Simulation summary

We ran GW (G₀W₀@HSE06) on ordered In₀.₇₅Al₀.₂₅As₀.₅Sb₀.₅ (space group Pmm2, #25) and found that its calculated E_gap is 0.65 eV.